{"compound": "wurtzite GaN", "space_group": "P63mc", "system": "F on N's site next to Mn on Ga's site, charge +2, spin 2, about Cs symmetry, nucleus: Mn with 3 N at 1.90 to 1.92 Å and 1 F at 2.29 Å, part of the defect and with the most spin", "method": "r2SCAN on HSE06 geometries", "remark": "transition-metal guests' couplings missed their lab check; the orbital term is left out, and may be large", "A_iso(⁵⁵Mn) [MHz]": 33.2, "⁵⁵Mn anisotropic hyperfine coupling b (A∥ = a + 2b) [MHz]": 19.6}